Simulation summary

Q: What does linear response in r²SCAN give for PrAgAl2 [R-3m, rhombohedral]?
A: The r2SCAN e-ph coupling parameter λ (incl. SOC correction, if any) is 0.57.

Q: What does linear response in r²SCAN give for NbGaSi [Cmcm]?
A: The r2SCAN e-ph coupling parameter λ (incl. SOC correction, if any) is 0.18.

Q: What does linear response in r²SCAN give for Mn5Si3-type Zr5Si3 [P6_3/mcm, hexagonal]?
A: The r2SCAN e-ph coupling parameter λ (incl. SOC correction, if any) is 0.26.

Q: What does linear response in r²SCAN give for NbMoB [Cmcm]?
A: The r2SCAN e-ph coupling parameter λ (incl. SOC correction, if any) is 0.32.

Q: What does linear response in r²SCAN give for Ho2Rh6B [Fm-3m, cubic]?
A: The r2SCAN e-ph coupling parameter λ (incl. SOC correction, if any) is 0.27.

Task: estimate the linear response in r²SCAN result for Ca2LaRh [Cmcm, orthorhombic].
Answer: r2SCAN e-ph coupling parameter λ (incl. SOC correction, if any) 0.15

Task: estimate the linear response in r²SCAN result for Ag7Cd [Fm-3m, cubic].
Answer: r2SCAN e-ph coupling parameter λ (incl. SOC correction, if any) 0.17

Task: estimate the linear response in r²SCAN result for Sc3MgRu2 [P4/mmm].
Answer: r2SCAN e-ph coupling parameter λ (incl. SOC correction, if any) 0.24

Task: estimate the linear response in r²SCAN result for antiperovskite La3InN [Pm-3m].
Answer: r2SCAN e-ph coupling parameter λ (incl. SOC correction, if any) 0.33

Q: What does linear response in r²SCAN give for Ba3Nb2O7 [I4/mmm, tetragonal]?
A: The r2SCAN e-ph coupling parameter λ (incl. SOC correction, if any) is 0.20.

Q: What does linear response in r²SCAN give for Li8Ag [I4/mmm, tetragonal] (spin-orbit: if heavy)?
A: The r2SCAN e-ph coupling parameter λ (incl. SOC correction, if any) is 0.44.

Q: What does linear response in r²SCAN give for D023-ZrGa3?
A: The r2SCAN e-ph coupling parameter λ (incl. SOC correction, if any) is 0.26.

Q: What does linear response in r²SCAN give for CaNiIn4 [Cmcm, orthorhombic]?
A: The r2SCAN e-ph coupling parameter λ (incl. SOC correction, if any) is 0.31.

Q: What does linear response in r²SCAN give for Ba3Nb2S7 [I4/mmm, tetragonal]?
A: The r2SCAN e-ph coupling parameter λ (incl. SOC correction, if any) is 0.31.

Task: estimate the linear response in r²SCAN result for ScO [Pmmn, orthorhombic].
Answer: r2SCAN e-ph coupling parameter λ (incl. SOC correction, if any) 0.21

Q: What does linear response in r²SCAN give for CaAg2 [Imma, orthorhombic]?
A: The r2SCAN e-ph coupling parameter λ (incl. SOC correction, if any) is 0.19.